## zinc-blende SiC (3C, F-43m) with 6.25% Ga substitution on the Si sublattice (3.0×10²¹ dopants/cm³), periodic charge-neutral doping, pristine r2SCAN lattice constants, SOC not included
TASK on r2SCAN geometries results
remark: the same calculation in HSE06 missed its lab check
calculated doping-induced band gap change between the host-like band edges: 0.015 eV